First-principles data

Compound & Space group & Case & Method & Remark & Result \\
\hline
Mo on free-standing graphene with a 21.8° tilt GB (5-7 defects) & - & - & HSE06+rVV10 on r2SCAN+rVV10 geometries & not checked against measurements; assumes that the spin changes freely & barrier to pass through the sheet from where it lands 5.22 eV \\
isolated Li⁰–Zr⁰ atom pair & - & lowest electronic state found, relative to the separated-atom limit & scalar-relativistic CCSD(T) & not checked against measurements & interaction energy (0.1 Å apart) 8293.3 eV; interaction energy (0.125 Å apart) 5736.3 eV; interaction energy (0.15 Å apart) 4149.9 eV; interaction energy (0.2 Å apart) 2406.4 eV; interaction energy (0.25 Å apart) 1554.1 eV; interaction energy (0.3 Å apart) 1077.0 eV \\
face-centered cubic metallic rhodium & - & V$_\text{Rh}$-mediated Al$_\text{Rh}$ diffusion, path: the lowest for long-range travel & r²SCAN & a rival form or path lies close; the same calculation in PBEsol missed its lab check & migration volume (positive if pressure raises the barrier) 2.1 Å³; slope of the migration barrier with tensile biaxial strain in the (111) plane (minimum over orientations) -78 meV/%; slope of the migration barrier with tensile biaxial strain in the (111) plane (maximum over orientations) -31 meV/%; slope of the migration barrier with tensile strain under uniaxial stress along [100] (minimum over orientations) -101 meV/%; slope of the migration barrier with tensile strain under uniaxial stress along [100] (maximum over orientations) 29 meV/% \\
ruthenium complex Ru(cyclo-CCH$_2$CH$_2$CHCHCH$_2$CH$_2$CH)(CO)$_3$ adsorbed on the (0001) face of Ru & - & - & rev-vdW-DF2 & a ligand is bound by another atom than usual & net Bader charge on the adsorbate -1.21 e; work function change on adsorption (one adsorbate per 1.59 nm²) -0.40 eV; highest harmonic wavenumber of the adsorbate 2990 cm-1 \\
Si(100)-(2×1):H with H–Si–Si–H dimers & - & surface Si atom (bonded to 4 Si; 1.2 Å below the surface's top heavy atom; one of 8 alike) & HSE06 ΔSCF on r2SCAN+rVV10 geometries & - & core-level Si 2p3/2 binding energy (from the vacuum level, calibrated to one measured line) 103.94 eV; core-level Si 2p3/2 binding-energy shift (relative to the substrate's own line) 0.03 eV \\
reaction Al(CH3CH(CH3)O)(N(CH3)2)* → Al(N(CH3)2)* + CH3CH(CH3)O* on Al-terminated Al3Ti(110) & - & - & optB88-vdW//rev-vdW-DF2 & the same calculation in rev-vdW-DF2 missed its lab check & activation barrier from the adsorbed reactant 1.00 eV \\
reduced-density amorphous InGaZnO$_4$ (ρ = 4.75 g cm⁻³) & - & O atom (bonded to 2 In and 1 Ga; 3.61 Å from the defect) at an O vacancy holding one H (charge +1; as H on metal; the missing O was bonded to 2 In and 1 Zn; nearest metals In at 1.7 Å, In at 2.4 Å, Ga at 3.1 Å, Zn at 3.3 Å and In at 3.6 Å) & LAK on r2SCAN geometries & such values missed their lab check; a learned potential made the glass & quadrupole coupling C_Q of ¹⁷O 4.06 MHz \\
bare Cu(111) surface & - & O atom (bonded to O, and to 2 Cu of the surface; one of 2 alike) of intact adsorbed O3, θ = 1.14 nm⁻² & r2SCAN ΔSCF on r2SCAN+rVV10 geometries & not checked against measurements; at best metastable, as a reacted form is lower & core-level O 1s binding-energy shift (relative to O bonded to O in gaseous O3, after adding the adsorbate-free surface's work function) -6.18 eV; initial-state part of the O 1s shift (relative to O bonded to O in gaseous O3, after adding the adsorbate-free surface's work function) -1.58 eV; final-state (screening) part of the O 1s shift (relative to O bonded to O in gaseous O3, after adding the adsorbate-free surface's work function) -4.60 eV \\
the gas-phase dissociative ionization e⁻ + Ti(OtBu)3 → Ti(OtBu)2⁺ + OtBu + 2 e⁻ & - & - & r2SCAN-D4//ωB97X-D3(BJ) & not checked against measurements & thermochemical threshold energy at 0 K 10.68 eV \\
Ir ad-cluster of 3 atoms on Pt(111) & - & most stable flat-lying geometry & r2SCAN+rVV10 & the program warned about an electronic state & shortest Ir-Ir distance within the cluster 2.39 Å; shortest distance to a surface Pt atom 2.49 Å; net Bader charge on the cluster 0.16 e; net Hirshfeld spin moment on the cluster 0.9 μB; adhesion energy against the free cluster frozen in this shape (positive if bound) 10.19 eV \\
Ta ad-cluster of 3 atoms on Al(111) & - & lowest-lying isomer found, unreacted with the support & r2SCAN+rVV10 & this method missed its lab check; includes a reaction with the surface & energy to detach one atom as an isolated adatom 2.84 eV \\
4H-SiC & P63mc & interstitial F next to interstitial O, 4H polytype, charge 0, spin 1/2, about Cs symmetry, nucleus: O with 1 C at 1.40 Å and 2 Si at 1.75 to 1.76 Å, part of the defect, 1.4 Å from the atom with the most spin & HSE & this charge is never the stable one & isotropic ¹⁷O hyperfine coupling a -30.3 MHz; axial ¹⁷O hyperfine coupling b (A∥ = a + 2b) -10.3 MHz; quadrupole coupling eQVzz/h of ¹⁷O 8.53 MHz; field-gradient asymmetry η 0.72; net spin on the atom (in its Voronoi cell) 0.058 electrons; net s spin on the atom (in its PAW sphere) 0.003 electrons \\
diamond-cubic germanium & - & Bi$_\text{Ge}$–V$_\text{Ge}$ pair, spin state with total moment 1 μB for defect charge -2 and 0 μB for defect charge -3 & HSE & depends on the cell's size & transition level above valence band (-2/-3) 0.58 eV; transition level below conduction band (-2/-3) 0.22 eV \\
AlF$_3$ + SiH$_2$Cl$_2$ → AlHF$_2$ + SiHCl$_2$F TS (ligand exchange, gas phase) & - & on the S = 0 spin surface & ωB97X-D3(BJ) & - & Si-F distance (forming bond) 1.87 Å; Si-F Mayer bond order (forming bond) 0.54 \\
a-HfO$_2$ (6.7 OH/nm²) & - & reaction O-H* + MoO2Cl2 → O-MoO2Cl* + HCl at a full inhibitor layer of aniline (bound by aniline + OH* → C6H6N* + H2O; 4.2 per nm²), less one molecule per cell,, 1.19 nm² surface unit cell & r2SCAN+rVV10 & one patch of a glass that a learned potential made & Bader charge of the reacting O atom at the transition state -1.17 e; Bader charge of the reacting H atom at the transition state 0.47 e; Bader charge of the reacting Mo atom at the transition state 2.63 e; Bader charge of the reacting Cl atom at the transition state -0.49 e \\
gaseous Al(CH2CHCH2)I2 & - & - & ωB97X-D3(BJ) & - & dipole moment 2.65 D \\
a-Al$_2$O$_3$ (7.2 OH/nm²) & - & surface Al atom (bonded to 5 O, and to F of the adsorbate; 1.8 Å below the adsorbate-free surface's top heavy atom) beside intact adsorbed SF4, θ = 0.90 nm⁻² & r2SCAN+rVV10 & one small patch, and a learned potential made the glass; the surface is metastable, as it has a lower form; partly dissociated, with a bond stretched by over 18%; at best metastable, as a reacted form is lower & shortest bond length Al-O 1.83 Å; longest bond length Al-O 2.23 Å; bond length Al-F (to the adsorbate) 1.83 Å \\
IrF$_6$* + Al* → IrF$_5$* + AlF* on Ir(111) & - & - & r2SCAN+rVV10//rev-vdW-DF2 & the same calculation in rev-vdW-DF2 missed its lab check; the barrier may be too low, as DFT didn't follow the whole path & activation barrier from the separately adsorbed reactants 0.13 eV \\
O vacancy with added 2 H near the interface of orthorhombic Hf0.5Zr0.5O2(100) on amorphous SiO2 & - & within orthorhombic-phase Hf$_{0.5}$Zr$_{0.5}$O$_2$ at a distance of 0.3 Å from interface 1 & HSE & one site in one model; the passivant doesn't stay bonded at the defect; not checked against measurements & passivation reaction energy (negative if exothermic) exchanging atoms with H2 molecules (Fermi level at mid-gap of orthorhombic Hf0.5Zr0.5O2) -0.45 eV \\
gaseous Ni(MeCp)H & - & name: hydrido(methylcyclopentadienyl)nickel & ωB97X-D3(BJ) & - & zero-point energy 3.210 eV \\
RuAl (ruthenium monoaluminide) & Pm$\bar{3}$m & P$_\text{Ru}$ & PBEsol + defect scattering theory & not checked against measurements & residual resistivity in the dilute limit 9.84 μΩ cm per at.% \\
a single Ru adatom on θ-TaN(0001), with a full layer of NH in the places of the next N & - & - & rev-vdW-DF2 & the adatom is metastable, as it's lower once it enters or rearranges the surface; it has partly or wholly broken a bond of the surface; an idealized termination & distance to the nearest H atom (at its lowest site) 1.64 Å; height above the clean surface's outermost atom (at its lowest site) 0.02 Å; Bader charge (at its lowest site) 0.73 e; magnitude of its Hirshfeld spin moment (at its lowest site) 0.86 μB \\
rutile-type TiO$_2$–ZrO$_2$ superlattice with (100) interfaces & - & 1 and 1 cation planes in turn, stress-free, space group Cmc21, the ideal rutile cell's axes & PBEsol on r2SCAN+rVV10 geometries & not checked against measurements & mean Born effective charge of Zr along a 6.06 e; mean Born effective charge of Zr along b 6.06 e; mean Born effective charge of Zr along c 6.44 e; mean Born effective charge of Ti along a 5.44 e; mean Born effective charge of Ti along b 5.44 e; mean Born effective charge of Ti along c 5.85 e \\
hydroxylated m-ZrO$_2$(001), OH_br density = 7.5 nm⁻² (br = bridging) & - & reaction O-H* + MoO2Cl2 → O-MoO2Cl* + HCl (first ligand exchange), surface cell area 1.07 nm² & r2SCAN+rVV10 & - & length of the new Mo-O bond in the product 2.22 Å \\